DFT results

Ge monolayer on Si(001)-(2×1), bare except at the reaction site, reaction GeH2* → Ge* + H2(g) (elimination from an adsorbed fragment; the group's H leaves with one of its own H atoms) bridging neighbouring atoms of two dimers in one row (Ge and Ge), 2.36 nm² supercell; RPBE//r2SCAN+rVV10 (remark: not checked against measurements; other bonds change too; the surface rearranged as it relaxed); activation energy 1.05 eV; reverse activation energy from the adsorbed products 1.11 eV
α-cristobalite SiO₂(101) terminated by 4.9 non-geminal single silanol groups per nm², reaction O-Hf(NEt2)3* → O-Hf(NEt2)(NEtCHMe)* + HNEt2 (hydrogen transfer between ligands; following O-H* + Hf(NEt2)4 → O-Hf(NEt2)3* + HNEt2; the grafted Hf is bonded to one O and one OH of the surface), 1.63 nm² supercell; r2SCAN+rVV10 (remark: not checked against measurements); activation energy 1.52 eV
amorphous MgAl2O4, reaction Mg-O + H2O → Mg-OH + H-O of one molecule with one Mg-O bond, at one 2.27 Å bond picked for a low transition state, with the attacked Mg bonded to 5 O, and the leaving O to 2 Al and 2 Mg at angles of 86°, 89° and 127° to the bond; r2SCAN+rVV10 (remark: barely checked against measurements; a learned potential made the glass; other bonds change too; probably about 0.2 eV too low, to judge by coupled cluster on molecules; the search is unsure in glasses with a metal; next to no barrier is left with zero-point energy); E_act with respect to the molecule's most favorable state next to the bond 0.02 eV
OH-terminated amorphous InGaZnO₄ (6.9 OH nm⁻²), reaction OH* + N2H4 → NHNH2* + H2O (surface group's replacement), cell area 1.16 nm²; HSE06-D3(BJ)//r2SCAN+rVV10 (remark: not checked against measurements; a higher saddle may lie on the way; one patch of a glass that a learned potential made; the barrier may be largely the molecule's release from another site); activation energy from the adsorbed state 1.13 eV; ΔE‡ relative to separated reactants -0.12 eV; reverse activation energy relative to the adsorbed products 0.89 eV; overall kinetic barrier (largest E_later − E_earlier over all pairs of states, counting desorption) 1.13 eV
H-terminated Ge(001)-(2×1) except at the reaction site, reaction H2O(g) → OH* + H* (dissociative adsorption) at the two atoms of one dimer (bare Ge and bare Ge), 2.56 nm² supercell; HSE06-D3(BJ)//r2SCAN+rVV10 (remark: r2SCAN+rVV10 missed its lab check on barriers); activation energy from the adsorbed state 0.81 eV; apparent activation energy (TS relative to the separated reactants) 0.27 eV; reverse barrier 1.55 eV
amorphous HfO2 with 6.7 OH per nm², reaction O-H* + Hf(OtBu)4 → O-Hf(OtBu)3* + tBuOH (Hf(OtBu)4 = tetrakis(tert-butoxo)hafnium) at a full inhibitor layer of acetylacetone (enol) (bound by Hacac + OH* → C5H7O2* + H2O; 3.3 per nm²), 1.19 nm² cell; HSE06-D3(BJ)//r2SCAN+rVV10 (remark: not checked against measurements; crowded by its periodic images; from a constrained structure, not a true saddle; one patch of a glass that a learned potential made); activation barrier from the adsorbed state 4.31 eV
bare (100) facet of TiN, etch step CCl4(g) → CCl3 (on 2 Ti) + Cl (on 1 Ti), where the CCl3 is held only through its Cl, with no bond from its C to the surface (CCl4 breaking its C-Cl bond), 1.16 nm² supercell; r2SCAN+rVV10 (remark: not checked against measurements; no saddle was found); reaction barrier with respect to the path's starting point 0.00 eV
Si(100) (2×1) reconstructed surface with every dimer atom capped by one H, reaction Si-H* + Mo(C6H6)2 → Si-Mo(C6H6)(C6H6·H)*, surface cell area 1.18 nm²; optB88-vdW//r2SCAN+rVV10 (remark: r2SCAN+rVV10 missed its lab check on barriers; a lower path may exist); activation barrier from the adsorbed state 2.12 eV